DFT results

Calculations on the initial uptake of Mo(CO)6 after the inhibitor trimethoxy(propyl)silane (100 Pa; a full layer wherever it stays) on clean W(110) vs. a-Si3N4 bearing 4.3 NH2/nm² and 4.3 NH/nm² (p_precursor = 10 Pa) with transition-state theory on optB88-vdW//r2SCAN+rVV10 (no better than guessing on published processes) (remark: r2SCAN+rVV10 missed its lab check on sticking probabilities; first steps on ideal surfaces, not a film's selectivity; one patch of a glass that a learned potential made; the limits are for a further step that takes 1 s or no time; the slab has a lower form; this approach missed its lab check on selectivity) yield a lower bound on the orders of magnitude by which uptake is faster on W(110) than on Si3N4 at 150 °C of 5.4 and an upper bound on log10 of the uptake-rate ratio, W(110) to Si3N4, at 150 °C of 10.4.